Computed values

Formula & Case & Method & Remark & Initial-state In 1s core-level binding energy shift relative to the In average in the defect-free film [eV] & Initial-state contribution to the In 1s binding energy shift, referenced to the same atom with no defect present [eV] \\
\hline
amorphous indium-gallium oxide (2:1 In:Ga) & In atom (bonded to 6 O; 3.37 Å from the defect) at an O vacancy (charge +2; the missing O was bonded to 2 In and 1 Ga; nearest metals Ga at 2.0 Å, In at 2.0 Å, In at 2.5 Å, In at 3.4 Å and In at 3.4 Å) & DFT-r2SCAN & not checked against measurements; a learned potential made the glass; without the cell's charged background, about 0.2 eV higher per unit of positive charge; with the core hole its sign may differ & -0.38 & -0.15 \\
amorphous indium-zinc oxide (5:1 In:Zn) & In atom (bonded to 5 O; to 6 O without the defect; 3.64 Å from the defect) at an O vacancy holding two H (charge 0; as two H on metals; the missing O was bonded to 3 In; nearest metals In at 1.8 Å, In at 2.2 Å, In at 2.3 Å, In at 3.1 Å and In at 3.3 Å) & DFT-r2SCAN & not checked against measurements; a learned potential made the glass; includes a lasting rearrangement of the glass; with the core hole its sign may differ & -0.06 & 0.08 \\
amorphous indium-zinc oxide (2:1 In:Zn) & In atom (bonded to 4 O; 2.49 Å from the defect) at an O vacancy holding one H (charge +1; as H on metal; the missing O was bonded to 3 In and 1 Zn; nearest metals In at 2.1 Å, Zn at 2.4 Å, In at 2.6 Å, In at 2.7 Å and In at 3.0 Å) & DFT-r2SCAN & not checked against measurements; a learned potential made the glass; includes a lasting rearrangement of the glass; without the cell's charged background, about 0.2 eV higher per unit of positive charge; with the core hole its sign may differ & 0.30 & -0.05 \\